{"compound": "CsCuVCl₆", "space_group": "C2, No. 5", "method": "r2SCAN+U+rVV10", "site moments (Cu) [μB]": -0.57, "site moments (V) [μB]": 1.72}
{"compound": "Ni3In7", "space_group": "Im-3m", "method": "r2SCAN", "elastic constant (C11) [GPa]": 168, "elastic constant (C12) [GPa]": 48.0, "elastic constant (C44) [GPa]": 41.1}
{"compound": "Ni₁₅Al₄Sb", "space_group": "P4/mmm, No. 123", "method": "r2SCAN", "mean Bader basin volume (Ni) [Å³]": 12.7, "mean Bader basin volume (Al) [Å³]": 5.1, "mean Bader basin volume (Sb) [Å³]": 15.5}
{"compound": "Hf2Ni2Cu", "space_group": "P4/mbm", "method": "r2SCAN", "electrons per atom (filled shells, Hf 5d)": 3.2, "band centre from the Fermi level (filled shells, Hf 5d) [eV]": -2.62, "electrons per atom (filled shells, Ni 3d)": 8.8, "band centre from the Fermi level (filled shells, Ni 3d) [eV]": -2.46, "electrons per atom (filled shells, Cu 3d)": 9.7, "band centre from the Fermi level (filled shells, Cu 3d) [eV]": -3.03}
{"compound": "La₉In₃N₂", "space_group": "P3̄m1, No. 164", "method": "r2SCAN", "nearest neighbours (La–N) [Å]": 2.46, "nearest neighbours (La–In) [Å]": 3.63}
{"compound": "Mg(HSeO₃)₂·4H₂O", "space_group": "C2/c, No. 15", "method": "r2SCAN+rVV10", "nearest neighbours (H–O) [Å]": 0.98, "nearest neighbours (Se–O) [Å]": 1.67, "nearest neighbours (Mg–O) [Å]": 2.01}
{"compound": "TiSn4O10", "space_group": "P-1", "method": "r2SCAN", "shear modulus [GPa]": 102, "Young's modulus [GPa]": 264, "Poisson ratio": 0.29, "density [g/cm³]": 6.43, "hydrostatic bulk modulus [GPa]": 208, "universal anisotropy index": 1.6}
{"compound": "Sc₃AsTe₂", "space_group": "C2/c, No. 15", "method": "r2SCAN", "elastic constant (C46) [GPa]": 16.0}
{"compound": "CaTi₄N₆", "space_group": "Cmcm, No. 63", "method": "r2SCAN", "volume [Å³ per atom]": 11}
{"compound": "Ca₂Pd₄AgGa₃", "space_group": "P4̄m2, No. 115", "method": "r2SCAN", "plasma frequency [eV]": 4.54, "rms Fermi velocity [×10⁵ m/s]": 6.48, "resistivity times mean free path [×10⁻¹⁶ Ω m²]": 16.1, "lowest plasma frequency [eV]": 4.43, "highest plasma frequency [eV]": 4.75, "resistivity times mean free path along best axis [×10⁻¹⁶ Ω m²]": 15.9}
{"compound": "ordered Hf₀.₂₅Zr₀.₇₅P", "space_group": "Pm3̄m, No. 221", "method": "r2SCAN", "permittivity at 633 nm (ε1)": -0.79, "permittivity at 633 nm (ε2)": 6.8}
{"compound": "BaMg₂RhGa", "space_group": "P4/mmm, No. 123", "method": "r2SCAN", "electrons per atom (filled shells, Ga 4p)": 2.9, "band centre from the Fermi level (filled shells, Ga 4p) [eV]": -2.03}
{"compound": "MnCmTeO₆", "space_group": "C2/c, No. 15", "method": "r2SCAN+U shifted to the HSE06 gap", "refractive index at 589 nm (at 39° from c)": 1.95, "refractive index at 589 nm (at 40° from a)": 2.06, "refractive index at 589 nm (at 4° from b)": 2.13}
{"compound": "Nb₅Ga₃B", "space_group": "P6₃/mcm, No. 193", "method": "r2SCAN", "remark": "metallic, and in good metals electrons carry most of the heat", "bulk over shear modulus": 1.45, "longitudinal sound speed [km/s]": 6.61, "transverse sound speed [km/s]": 3.96, "mean sound speed [km/s]": 4.38, "Debye temperature [K]": 522, "minimum lattice thermal conductivity [W/(m K)]": 1.3}
{"compound": "TbBiNi₂O₆", "space_group": "R3, No. 146", "method": "r2SCAN+U", "nearest neighbours (Ni–O) [Å]": 2.03, "nearest neighbours (Bi–O) [Å]": 2.11, "nearest neighbours (Tb–O) [Å]": 2.22}
{"compound": "AgAlSnS₄", "space_group": "Imma, No. 74", "method": "r2SCAN", "nearest neighbours (Al–S) [Å]": 2.45, "nearest neighbours (Ag–S) [Å]": 2.46, "nearest neighbours (Sn–S) [Å]": 2.56}